compound; symmetry; system; method; remark; principal ¹⁷⁷Hf hyperfine value (smallest in size) [MHz]; principal ¹⁷⁷Hf hyperfine value (middle in size) [MHz]; principal ¹⁷⁷Hf hyperfine value (largest in size) [MHz]
polar orthorhombic HfO2; #29; (Si(Hf) + Si(Hf)) complex, charge +1, spin 1/2, about C1 symmetry, nucleus: Hf with 7 O at 2.04 to 2.32 Å, 2.32 Å from the atom with the most spin; HSE06; "a lower, rearranged state exists; the electron may be partly the host's own; the isotropic part lacks core polarization"; -9.87; -10.3; -11.6